| Formula | System | Functional | Remark | Result |
|---|---|---|---|---|
| Ir(hfac)(CO)2 adsorbed on Ir(111) precovered with 15.5 Zn per nm² | 1.61 nm² cell, hfac: hexafluoroacetylacetonate | r2SCAN+rVV10//rev-vdW-DF2 | the same calculation in rev-vdW-DF2 missed its lab check on clean surfaces | energy of adsorption (negative = exothermic) -1.70 eV |
| C₂H₄ adsorbed on hydroxylated monoclinic HfO₂(1̄11), with 2.3 terminal OH, 2.3 bridging OH and 2.3 H₂O per nm² | molecular adsorbate, areal density 0.76 nm⁻² | rev-vdW-DF2//r2SCAN+rVV10 | not checked against measurements | adsorption energy, defined as E(adsorbate/surface) − E(surface) − E(free adsorbate) -0.34 eV |